Calculated properties

[r2SCAN+rVV10] α-cristobalite SiO2(101) with a single-silanol density of 4.9 nm⁻², reaction O-AlMe2* + H2 → O-AlHMe* + CH4 (co-reactant's ligand exchange; following O-H* + AlMe3 → O-AlMe2* + CH4; the grafted Al is bonded to one O and one OH of the surface), simulation box cross-sectional area: 1.63 nm2: ZPE correction to the activation energy relative to the adsorbed state = 0.07 eV, zero-point correction to E_TS − E(separated reactants) = 0.10 eV, zero-point correction to the adsorption energy of the unreacted molecule = 0.04 eV, ΔZPE (separated reactants → separated products) = 0.13 eV
[r2SCAN+rVV10] (10-10) surface of β-Si3N4 terminated by NH2 (4.5 nm⁻²) and NH (4.5 nm⁻²), etch step (*N)Si(OH)3 + H2O(g) + H2O(g) → *NH + H2O(g) + Si(OH)4(g) (H2O breaking the last Si-N back bond, with a second H2O as the proton's relay; once the site has reacted with 2 H2O; the site also has a dative bond to *NH2), simulation box with 1.32 nm² in-plane area: zero-point energy correction to the barrier relative to the adsorbed reactant = -0.14 eV, zero-point energy difference, transition state minus isolated reactants = 0.08 eV, ΔZPE for co-adsorption of both molecules prior to reaction = 0.22 eV, ΔZPE of reaction (isolated reactants to isolated products) = -0.05 eV
[r2SCAN+rVV10] Ge(111), with one F on each top Ge atom, etch step (*Ge)3GeF + H2O(g) → (*Ge)3Ge(OH) + HF(g) (H2O replacing F), 1.25 nm² cell: ZPE correction to the activation energy from the adsorbed state = -0.02 eV, zero-point contribution to the energy of the transition state above the separated reactants = 0.06 eV, ΔZPE of adsorption before reaction = 0.08 eV, ΔZPE of reaction (separated reactants → separated products) = -0.02 eV
[r2SCAN+rVV10] F-terminated Si(100)-(2×1), one F per dimer atom, etch step (*Si)SiF3 + Br(g) → *Si• + SiBrF3(g) (Br• breaking the last Si-Si back bond; once the site has reacted with 2 F2), periodic surface cell, 1.18 nm² in area: ZPE correction to the activation energy from the adsorbed state = -0.02 eV
[r2SCAN+rVV10] hydroxylated monoclinic HfO2(-111), with 2.3 terminal OH, 2.3 bridging OH and 2.3 H2O per nm², reaction O-H* + MoO2Cl2 → O-MoO2Cl* + HCl (first ligand exchange), simulation box cross-sectional area: 1.31 nm2 (remark: other bonds change too; the saddle covers only part of the step): ZPE correction to the activation energy relative to the adsorbed state = -0.05 eV, zero-point correction to E_TS − E(separated reactants) = -0.01 eV
[r2SCAN+rVV10] clean (11-20) surface of InN, reaction Mg(C5H5)2(g) → MgC5H5* + C5H5* (dissociative adsorption; MgC5H5 goes to the N atom and C5H5 to the In atom) at two top atoms that face each other across a trough (bare In and bare N), slab model with a 1.40 nm² lateral cell (remark: the saddle may be that of another motion): ZPE correction to the activation barrier, relative to the adsorbed state = -0.05 eV, zero-point vibrational contribution to the energy of the activated complex, relative to the separated reactants = -0.05 eV